Simulation summary

crystal, symmetry, system, functional, remark, result
Ba7Ti2Nb4O21, R-3m, at 300 K, r²SCAN, -, frequency at 50% cumulative lattice thermal conductivity 55 1/cm; frequency at 90% cumulative lattice thermal conductivity 205 1/cm
Zr2CSb, "P63/mmc, no. 194", -, r²SCAN, -, ω_p 4.8 eV; Fermi-surface rms of the electron group velocity 0.57 ×10⁶ m/s; ω_log 17 meV; ħω̄_2 28 meV; λ⟨(ħω)²⟩ 440 meV²; median phonon energy weighted by α²F(ω)/ω 17 meV
orthorhombic bismuth selenide, "Pnma, no. 62", -, r2SCAN + spin-orbit coupling, "The undoped crystal's own electrons and holes change the coefficient by 10 μV/K or more up to 10¹⁸ per cm³ at 600 K and up to 10¹⁹ at 900 K, and the second set's often at heavier doping and lower temperature too. Those values, of which some even have their sign reversed, hang on the gap, and on giving electrons and holes the same relaxation time. r2SCAN usually makes a gap too narrow. HSE06 gives these bands a gap of 0.99 eV", "a-axis Seebeck coefficient α_a (undoped, T = 600 K) -505 uV/K; a-axis Seebeck coefficient α_a (undoped, T = 900 K) -318 uV/K; Seebeck coefficient along b at zero doping and T = 600 K -208 uV/K; Seebeck coefficient along b at zero doping and T = 900 K -160 uV/K; thermopower S (undoped, c direction, 600 K) -205 uV/K; thermopower S (undoped, c direction, 900 K) -140 uV/K"
Au3InTiTe4, "P-43m, no. 215", -, r²SCAN, signs depend on the cell's orientation, nonlinear optical coefficient d14 -145 pm/V
Th2N2S, "P-3m1, no. 164", -, r²SCAN, -, formation energy -2.3 eV per atom
ordered CdTe0.8S0.2, "R3m, no. 160", for T = 300 K, r2SCAN+rVV10, -, third- to second-order force ratio F_3/F_2 in percent at classical thermal displacements 25; Γ_4ph as a percentage of Γ_total for heat-carrying phonons 35; tunnelling contribution as a percentage of thermal conductivity 4
Ca3Sn2O7, "Cmc21, no. 36", -, r²SCAN, -, Froehlich coupling parameter of the electron polaron 1.91; E_b (electron polaron) 128 meV; electron-polaron mass m_pol 0.65 m₀; effective LO phonon energy ħω_LO 65 meV
ZnInGeAs3, "Cm, no. 8", -, HSE06 + spin-orbit coupling, -, intrinsic thermopower at room temperature with a scattering rate proportional to the density of states -423 uV/K; intrinsic thermopower at 600 K with a scattering rate proportional to the density of states -209 uV/K; intrinsic thermopower at 900 K with a scattering rate proportional to the density of states -144 uV/K